- scandium silicide ScSi (#63), 0.2 at.% excess Si: PBEsol + transition-state theory with r2SCAN vibrations (remark: the same calculation in r2SCAN missed its lab check on diffusion in compounds; a lower path may exist) E_a of Sc net-transport diffusivity (not tracer) at 300 °C, ∥ c 2.51 eV, log₁₀(D_c / cm² s⁻¹) for net Sc transport at 100 °C (non-tracer) -39.4, log₁₀(D_c / cm² s⁻¹) for net Sc transport at 300 °C (non-tracer) -27.6, log₁₀(D_c / cm² s⁻¹) for net Sc transport at 400 °C (non-tracer) -24.3